Compound	Symmetry	System	Functional	Remark	Result
trigonal Er2O2Se(10-10) surface	P-3m1	half a layer of Se termination above ErO, from the bulk band edges	DFT-r2SCAN	4f levels left out	E_vac − E_CBM 3.30 eV
double perovskite Ba2InNbO6	-	self-trapped hole polaron	DFT-r2SCAN	-	trapping energy E_trap 0.41 eV; level position above the VBM 1.46 eV; energy cost of the lattice distortion 1.05 eV; migration barrier 0.12 eV